Q: What does r²SCAN give for Cd5SeTe4 [No. 160] ((0001) plane strained biaxially by -1%) (remark: without LO-TO splitting)?
A: The highest Γ-point phonon frequency is 185 1/cm.

Task: estimate the PET-OMat-S (machine-learned potential) result for Mo3VSi4 [Pmmm] (remark: without LO-TO splitting).
Answer: highest Γ-point phonon frequency 396 1/cm

Q: What does Stillinger-Weber (force field) give for Zn7S3Te4 [No. 44] (remark: without LO-TO splitting)?
A: The highest Γ-point phonon frequency is 457 1/cm.

Q: What does r²SCAN+D3(BJ) give for Sc2Si4O11 [P-1] (remark: without LO-TO splitting)?
A: The highest Γ-point phonon frequency is 1088 1/cm.

Q: What does r²SCAN give for KAg2YCl6 [R-3] (on the lattice of KAg2BiCl6) (remark: without LO-TO splitting)?
A: The highest Γ-point phonon frequency is 250 1/cm.

Q: What does r²SCAN give for CuPt-ordered Ga2AsP [R3m] (remark: without LO-TO splitting)?
A: The highest Γ-point phonon frequency is 356 1/cm.

Q: What does r²SCAN give for SrLaAg2Ga2 [No. 164] (+2.4% [11-20] uniaxial strain) (remark: doubtful: the k-mesh, or the interpolation on it, may be too coarse; without LO-TO splitting)?
A: The highest Γ-point phonon frequency is 154 1/cm.

Q: What does r²SCAN give for Fe3Ni3Sb2As [No. 174] (remark: not the ground state; without LO-TO splitting)?
A: The highest Γ-point phonon frequency is 278 1/cm.

Q: What does PBEsol give for MgCdPd3Si [No. 160] (-1.6% [1-100] uniaxial strain) (remark: without LO-TO splitting)?
A: The highest Γ-point phonon frequency is 372 1/cm.

Task: estimate the LDA result for C3IN [No. 11] (remark: without LO-TO splitting).
Answer: highest Γ-point phonon frequency 2280 1/cm

Q: What does LDA give for hexagonal Be3N2 ((0001) plane strained biaxially by +2.4%) (remark: without LO-TO splitting)?
A: The highest Γ-point phonon frequency is 1150 1/cm.

Task: estimate the PBEsol result for Hf3Zn2In [No. 123] (+1% [001] uniaxial strain) (remark: without LO-TO splitting).
Answer: highest Γ-point phonon frequency 187 1/cm